First-principles data

Crystal & Symmetry & Case & Theory & Remark & Result \\
\hline
MgPt$_{5}$Pd$_{2}$ & #139 & - & r2SCAN & - & DOS near E$_{F}$ (about ±0.2 eV) 0.945 states/eV per atom \\
Ti$_{2}$Ni$_{4}$ZnAl & #164 & -3.6% uniaxial strain along [1-100], other dimensions held & HSE06 & - & DOS near E$_{F}$ (about ±0.2 eV) 0.583 states/eV per atom; E(ε) − E(0) 13.26 meV/atom; uniaxial stress σ (positive in tension) -9.770 GPa \\
ordered W$_{1.5}$Mo$_{0.5}$Si & #42 & +1% uniaxial strain along [100] & PBEsol & - & DOS near E$_{F}$ (about ±0.2 eV) 0.629 states/eV per atom; E(ε) − E(0) 1.480 meV/atom; uniaxial stress σ (positive in tension) 3.242 GPa \\
Ir$_{5}$Sn$_{2}$ & #123 & - & WC & - & DOS near E$_{F}$ (about ±0.2 eV) 1.047 states/eV per atom \\
HfTiVTe$_{6}$ & #156 & +0.8% biaxial strain in the (0001) plane & TM & - & DOS near E$_{F}$ (about ±0.2 eV) 0.561 states/eV per atom; spin polarization ratio near the Fermi energy 43.65 %; maximum local spin moment 1.501 Bohr magnetons \\
CdSc$_{2}$Zr & #123 & +1.5% biaxial strain in the (001) plane & N12 & - & DOS near E$_{F}$ (about ±0.2 eV) 1.085 states/eV per atom; mean magnitude of the group velocity on the Fermi surface 2.172 10⁵ m/s; average in-plane stress (tensile positive) 1.082 GPa \\
VRuCoAg & #47 & - & AM05 & - & DOS near E$_{F}$ (about ±0.2 eV) 0.768 states/eV per atom; mean magnitude of the group velocity on the Fermi surface 2.568 10⁵ m/s; spin polarization ratio near the Fermi energy -54.26 %; maximum local spin moment 1.008 Bohr magnetons \\
TiAg & #221 & - & SCAN & - & DOS near E$_{F}$ (about ±0.2 eV) 0.681 states/eV per atom; mean magnitude of the group velocity on the Fermi surface 3.974 10⁵ m/s; spin polarization ratio near the Fermi energy 4.42 %; maximum local spin moment 0.785 Bohr magnetons \\
Co$_{4}$Au$_{5}$In & #123 & - & LDA & - & DOS near E$_{F}$ (about ±0.2 eV) 1.233 states/eV per atom; spin polarization ratio near the Fermi energy -71.83 %; maximum local spin moment 1.579 Bohr magnetons \\
Cr2PdTe6 & P-31m & at 2 GPa & LDA & - & DOS near E$_{F}$ (about ±0.2 eV) 0.455 states/eV per atom; spin polarization ratio near the Fermi energy 37.17 %; maximum local spin moment 2.465 Bohr magnetons \\
Pt$_{6}$GaSn & #225 & at 6 GPa & OFR2 & - & DOS near E$_{F}$ (about ±0.2 eV) 0.479 states/eV per atom \\
V$_{6}$MoRu & #123 & - & MS-PBEl & - & DOS near E$_{F}$ (about ±0.2 eV) 0.971 states/eV per atom \\
Co$_{4}$Pd$_{3}$Pt$_{2}$ & #12 & - & HSE06 & - & DOS near E$_{F}$ (about ±0.2 eV) 0.321 states/eV per atom; spin polarization ratio near the Fermi energy -30.89 %; maximum local spin moment 2.391 Bohr magnetons \\
Hf$_{3}$Nb$_{3}$Ge$_{2}$Si & #189 & - & r2SCAN & - & DOS near E$_{F}$ (about ±0.2 eV) 0.503 states/eV per atom \\
Ag9Cu & C2/m & at 4 GPa & optPBE-vdW & - & DOS near E$_{F}$ (about ±0.2 eV) 0.246 states/eV per atom \\
K$_{2}$MgCoH$_{6}$ & #164 & at 5 GPa & GAM & - & DOS near E$_{F}$ (about ±0.2 eV) 0.312 states/eV per atom \\
Ba$_{3}$Pd$_{2}$Cd$_{2}$ & #71 & - & r2SCAN & - & DOS near E$_{F}$ (about ±0.2 eV) 0.534 states/eV per atom \\
Ba$_{3}$Ga$_{4}$Ge$_{2}$ & #12 & - & r2SCAN & - & DOS near E$_{F}$ (about ±0.2 eV) 0.389 states/eV per atom \\
Hf$_{2}$Mn$_{3}$Fe & #166 & +0.75% biaxial strain in the (10-10) plane & PBEsol & doubtful: the average over energy may be far from the value at the Fermi level itself, and can even change the other way & DOS near E$_{F}$ (about ±0.2 eV) 0.938 states/eV per atom \\
HfRhPdZn & #119 & - & HSE06 & - & DOS near E$_{F}$ (about ±0.2 eV) 0.251 states/eV per atom; mean magnitude of the group velocity on the Fermi surface 8.082 10⁵ m/s \\
La$_{2}$PdNiPb$_{2}$ & #187 & - & AM05 & - & DOS near E$_{F}$ (about ±0.2 eV) 0.635 states/eV per atom \\
Tl$_{2}$PBi & #122 & +4.5% shear strain between [001] and [110] & HSE06 & - & DOS near E$_{F}$ (about ±0.2 eV) 0.052 states/eV per atom \\
VPt$_{2}$SSe$_{5}$ & #156 & - & rVV10+SOC & - & DOS near E$_{F}$ (about ±0.2 eV) 0.409 states/eV per atom; maximum local spin moment 1.469 Bohr magnetons; maximum absolute m$_{orb}$ over all atomic sites 0.055 Bohr magnetons \\
TaW$_{3}$ & #71 & - & PBEsol & - & DOS near E$_{F}$ (about ±0.2 eV) 0.365 states/eV per atom; mean magnitude of the group velocity on the Fermi surface 7.949 10⁵ m/s \\